Calculated properties

| Compound | Functional | Remark | Result |
|---|---|---|---|
| single Rh adatom at an Sn-substituted B-type step of Rh(111), with every second edge atom replaced by Sn | transition-state theory on PBEsol | the same calculation in r2SCAN+rVV10 missed its lab check on barriers; the adatom is metastable, as it's lower once it enters or rearranges the surface; the added element's arrangement is assumed; the prefactor is assumed, and may be tenfold off | rate per path of descending the step by exchange (25 °C) 1.1e+10 s⁻¹; rate per path of descending the step by exchange (100 °C) 3.1e+10 s⁻¹; rate per path of descending the step by exchange (250 °C) 1e+11 s⁻¹ |
| isolated Ir(ads) at step B (triangular microfacet) of Cu(111) | transition-state theory on RPBE with r²SCAN+rVV10's prefactor | the same calculation in r2SCAN+rVV10 missed its lab check on barriers; the adatom is metastable, as it's lower once it enters or rearranges the surface; the prefactor is assumed, and may be tenfold off; only a scale, as the barrier is under 3 kT | rate per path of descending the step by exchange (25 °C) 2e+11 s⁻¹; rate per path of descending the step by exchange (100 °C) 3.2e+11 s⁻¹; rate per path of descending the step by exchange (250 °C) 5.3e+11 s⁻¹; rate per path of descending the step by exchange (400 °C) 7.1e+11 s⁻¹ |
| Ir/Ir(111), single adatom at an A-type step with alternating Ir and Zn edge atoms | transition-state theory on r²SCAN+rVV10 | this method missed its lab check on barriers; the adatom is metastable, as it's lower once it enters or rearranges the surface; the added element's arrangement is assumed; the prefactor is assumed, and may be tenfold off; only a scale, as the barrier is under 3 kT | rate per path of descending the step by exchange (25 °C) 2.1e+11 s⁻¹; rate per path of descending the step by exchange (100 °C) 3.5e+11 s⁻¹; rate per path of descending the step by exchange (250 °C) 6.3e+11 s⁻¹; rate per path of descending the step by exchange (400 °C) 8.7e+11 s⁻¹ |